Computed values

monoclinic CaAg8Cd2MnGe4Te8Se8 in No. 5 was studied in r2SCAN+rVV10 (remark: the magnetic order is undecided), where its net spin moment equals 0.16 Bohr magnetons per atom.

monoclinic NaAg3Ti2O6 in No. 12 was studied in the study of doping limits (r2SCAN, against HSE06's band edges), where its p-type pinning energy relative to the VBM equals 0.74 eV and its n-type Fermi-level limit below EC equals 0.98 eV.

Within r2SCAN+rVV10, a tetragonal CdZn2BeTe4(110) slab in No. 111 is found to have a γ_surf of 0.42 J/m².

a monoclinic FeCoP2(001) slab in No. 11 (ISPIN = 1) was studied in DFT (r2SCAN), where its workfunction equals 5.31 eV.

NaCa3GeSe3 in P-42m was studied in DFT (r2SCAN), where its average volume per atom equals 25.9 Å3/atom.

Within r2SCAN+rVV10, rhombohedral CsKSn2O3 in No. 166 is found to have a shear modulus μ of 19 GPa and an E of 49 GPa.

tetragonal Hg2ZnBeTe4 in No. 121 was studied in DFT (r2SCAN), where its ρ equals 6.81 g/cm3, its formation energy with respect to competing phases equals 31 meV/atom and its cohesive energy per atom equals 2.23 eV per atom.

trigonal GaAl5O9 in No. 147 was studied in hybrid DFT (HSE06), where its theoretical bandgap equals 7.10 eV.